Computed values

According to TASK, NaY$_2$InS$_4$ (No. 166) has a calculated E$_g$^dir − E$_g$ (TASK) of 0.71 eV.
At the TASK level, Mg$_2$TiS$_4$ (No. 74) shows a calculated E$_g$^dir − E$_g$ (TASK) of 0.00 eV.
According to TASK, NaLiB$_2$C$_2$ (No. 187) has a calculated E$_g$^dir − E$_g$ (TASK) of 0.00 eV.
At the TASK level, Si2P2S (Imm2) shows a calculated E$_g$^dir − E$_g$ (TASK) of 0.21 eV.